Calculated properties

HSE06 run on As1 K2 Rb1 in Fm-3m finished: theoretical band-gap energy = 1.3 eV
r2SCAN run on ThPa2U in I4/mmm finished: formation energy = 0.2 eV atom⁻¹
HSE06 run on CuCo(TeO3)2 in P21/c finished: theoretical min. direct gap = 2.98 eV
r²SCAN+rVV10 run on Fe2 N2 O7 Sr8 in C2/m finished: D_calc = 5.23 g/cm^3, decomposition energy (negative if stable) = 59 meV atom⁻¹, cohesive energy per atom = 5.22 eV atom⁻¹